Simulation summary

GeO6Ta2 in C2/c was studied in HSE06, where its calculated minimum direct energy gap equals 3.46 eV, its ρ_calc equals 7.76 g cm⁻³ and its formation energy ΔE_cp relative to the most competing phases equals 27 meV per atom.